Simulation summary

Q: What does r2SCAN+rVV10 give for the short-circuited Ir/PbZr0.5Ti0.5O3/Ir heterostructure (tetragonal P4mm film, all layers (001)-oriented) (17 cation planes thick, ending in PbO, ordered alloy, fcc Ir strained to fit the film, abrupt single-domain model, at the interface that the polarization points toward) (remark: not checked against measurements)?
A: The areal density of contacts from the film's Pb to the electrode's Ir is 6.3 per nm², the shortest length of contacts from the film's Pb to the electrode's Ir is 2.68 Å and the mean length of contacts from the film's Pb to the electrode's Ir is 2.68 Å.